formula  space group  case  method  remark  result  measured
orthorhombic Ga2NP  Pmn21  (100) face, t_film = 3.5 Å  DFT (PBEsol)  -  mean nearest-neighbour distance 1.949 Å; film thickness (nucleus to nucleus) 2.733 Å; shortest nearest-neighbor distance 1.837 Å  -
tetragonal Co2NiCu  I4/mmm  -  EAM (force field)  -  softest optical mode frequency at q = 0 (negative if unstable) 199.1 cm^-1  -
rhombohedral GeTiO3  R-3  -  DFT (r2SCAN)  doubtful: it includes the strain energy of another functional's geometry  heat of formation -2.47 eV per atom  -
hexagonal TaW2N3  P-6m2  neutral vacancy on the N sublattice (next to 3 Ta and 3 W), 24 atoms per supercell, pure elements as reference  DFT (r2SCAN)  doubtful: it includes the strain energy of another functional's geometry  formation enthalpy 1.78 eV  -
rhombohedral ordered AlAs0.5Sb0.5  R3m  (11-20) face, t_film = 12.7 Å  DFT (PBE)  -  surface energy 0.55 J/m²  -
monoclinic Ta3Nb3AsP5  Cm  -  PET-OMat-S (machine-learned potential)  -  bulk modulus K 191 GPa  -
rhombohedral TiIn3O6  R3  -  RPBE  doubtful: it includes the strain energy of another functional's geometry  energy relative to the composition-weighted average of In2O3 and Ti2O3 in their R-3c forms 34.15 meV per atom  -
monoclinic PtNiSiGe  P21  (001) face, t_film = 14.1 Å  PW91  -  workfunction 4.65 eV  -
tetragonal PdNiGe  P4/nmm  -  DFT (r2SCAN)  doubtful: it includes the strain energy of another functional's geometry  heat of formation -0.44 eV per atom  -
trigonal GeSi2C2Sn  P3m1  neutral vacancy on the C sublattice (next to 1 Si), 24 atoms per supercell, pure elements as reference  DFT (r2SCAN)  -  formation enthalpy 1.23 eV  -
RbAu  Pm-3m  Cd substituting for Au, 1 in 16  r2SCAN+D4  doubtful  cell spin magnetic moment 0.249 μ_B; maximum spin magnetic moment on a single atom 0.031 μ_B  -
cubic ordered Hf0.5Zr0.5W2  F-43m  -  WC  -  DOS near EF (about ±0.4 eV) 0.475 states/eV per atom  -
rhombohedral MoSeTe  R3m  2D sheet, 2-layer slab  HSE06@PBE  doubtful  electron affinity χ 3.10 eV  -
YAs  -  (001) slab, ≈12-Å-thick layer  DFT (r2SCAN)  -  workfunction 3.93 eV  -
B2 W0.5Mo0.5  -  (110) face, t_film = 13.3 Å  DFT (r2SCAN)  -  surface energy 3.24 J/m²  -
rhombohedral Hf2CoAuSn2  R3m  -  MACE-MPA-0 (machine-learned potential)  without LO-TO splitting  highest-frequency Γ mode without LO–TO splitting 227 cm^-1  -
rocksalt ZrN  -  (001) face, t_film = 11.4 Å  r2SCAN+rVV10  -  workfunction 2.27 eV  ZrN (Fm-3m): work function = 3.9 eV
In2Ga2SSe3  P3m1  As substituting for S, 1 in 4  DFT (r2SCAN)  doubtful: the moment doesn't fit the electron count, so bands are partly filled on this k-mesh  calculated largest gap near EF 0.481 eV; calculated energy separation between the highest filled and lowest empty states 0.000 eV  -
trigonal In2GaPAs2  P3m1  -  DFT (PBE)  -  heat of formation -0.26 eV per atom  -
monoclinic ordered Si0.75Ge0.25  Cc  (010) face, 13.4 Å layer with hydrogen surface passivation  PET-OMAD-S (machine-learned potential)  -  surface energy γ relative to the bulk crystal and gas-phase H2 0.163 J/m²  -
monoclinic ordered Cd0.4Zn0.6S  Cm  neutral interstitial Zn, 30 atoms per supercell, pure elements as reference  DFT (PBE)  -  formation enthalpy 2.23 eV  -
AlNbN2Br2  Pm  -  PBE+D3(BJ)  -  V/N 17.3 A^3/atom  -
TiSi2-type TiGe2  -  (010) face, t_film = 10.7 Å  DFT (PBEsol)  -  surface energy 1.58 J/m²  -
L12 Pd3Pt  Pm-3m  -  EAM (force field)  -  Hill-averaged shear modulus GH 60.22 GPa; Hill-averaged Young's modulus 166.7 GPa; alloy formation energy referenced to the Fm-3m phases of palladium and platinum 21.33 meV per atom; Hill-averaged Poisson ratio 0.384; vL (polycrystal) 4.685 km s⁻¹; polycrystalline shear wave velocity 2.031 km s⁻¹  -
monoclinic ordered Sn0.2Si0.8C  Cm  neutral vacancy on the C sublattice (site 1 of 5), supercell of 30 atoms  DFT (PBEsol)  -  mean radial displacement of the defect's first coordination shell (positive outward) 0.000 Å; max. displacement of host atoms 0.115 Å  -
monoclinic GaScO3  Cm  neutral vacancy on the O sublattice (next to 1 Ga and 3 Sc), 30 atoms per supercell, pure elements as reference  DFT (PBE)  -  formation enthalpy 5.51 eV  -
1T-VTe2  -  -  DFT-LDA  -  DOS near EF (about ±0.2 eV) 0.707 states/eV per atom; Fermi velocity averaged over the Fermi surface 3.179 10⁵ m/s; spin polarization near EF 1.30 %; maximum spin magnetic moment on a single atom 0.791 μ_B  -
MgZnO2  P-4m2  Ag substituting for Mg, 1 in 8  DFT (r2SCAN)  doubtful: it includes the strain energy of another functional's geometry  energy of substitution 6.67 eV  -
beta-GaS  P63/mmc  -  DFT-LDA  -  calculated band gap Eg 1.34 eV  band gap = 2.5 eV
tetragonal SrBiS2F  P4/nmm  2D sheet, 2-layer slab  r2SCAN+D3(BJ)  -  cleavage energy 0.58 J/m²  -
CaMg2Sb2  P-3m1  (0001) surface, 22.7 Å film  PET-MAD-S 1.6 (machine-learned potential)  -  surface energy 0.60 J/m²  -
monoclinic Y2GeSiO7  Cm  neutral vacancy on the O sublattice (site 4 of 5), 33 atoms per supercell, pure elements as reference  DFT (PBE)  doubtful: it includes the strain energy of another functional's geometry  formation enthalpy 3.56 eV  -